{"compound": "amorphous indium gallium oxide with an atomic In:Ga ratio of 1:5", "system": "O atom (bonded to 3 Ga; 3.44 Å from the defect) at interstitial H (charge -1; as a hydroxyl; nearest metals Ga at 2.6 Å, Ga at 2.6 Å, Ga at 2.7 Å, Ga at 2.8 Å and Ga at 2.8 Å)", "method": "HSE06 on r2SCAN geometries", "remark": "such values missed their lab check; a learned potential made the glass; metals trap two of the electrons, and in HSE06 such forms are almost never as stable as charge +1; includes a lasting rearrangement of the glass", "¹⁷O quadrupole coupling C_Q (eQV_zz/h) [MHz]": 6.95}
{"compound": "Pd", "space_group": "Fm-3m, cubic", "system": "H interstitial migration, no tunneling, under 1 bar of H2, as if the solution stayed dilute and no compound formed", "method": "RPBE + harmonic transition-state theory on rescaled r2SCAN geometries and vibrations", "remark": "the same calculation in r2SCAN missed its lab check on activation energies; run without spin, though r2SCAN would give the crystal moments", "base-10 logarithm of the permeability in atoms per meter per second at 400 °C": 18.1, "base-10 logarithm of the permeability in atoms per meter per second at 800 °C": 18.6}